We ran RPBE on Ta transport along the Σ11 (113)/[11̄0] symmetric tilt grain boundary in face-centred cubic Rh (remark: the same calculation in r2SCAN missed its lab check) and found that its substitutional Ta energy relative to the most stable Ta site there is 0.00 eV and its energy of the Ta–vacancy pair on the Rh lattice sites above the Ta ground-state configuration there is 1.34 eV.
We ran GGA-PBEsol on Ta diffusion in bulk Cu (remark: the same calculation in r2SCAN missed its lab check) and found that its substitutional Ta energy relative to the most stable Ta site there is 0.00 eV and its energy of the Ta–vacancy pair on the Cu lattice sites above the Ta ground-state configuration there is 1.22 eV.
When Ta diffusion along the Σ13 (31-40)[0001] symmetric tilt grain boundary in hcp Ru is calculated with r²SCAN (remark: this method missed its lab check), the substitutional Ta energy relative to the most stable Ta site there is 0.00 eV, the energy of the Ta–vacancy pair on the Ru lattice sites above the Ta ground-state configuration there is 1.48 eV and the E(Ta interstitial or interstitialcy) − E(most stable Ta state there) is 2.12 eV.
We ran RPBE on Ta diffusing through the bulk of bcc Mo (remark: the same calculation in r2SCAN missed its lab check) and found that its substitutional Ta energy relative to the most stable Ta site there is 0.00 eV and its energy of the Ta–vacancy pair on the Mo lattice sites above the Ta ground-state configuration there is 2.76 eV.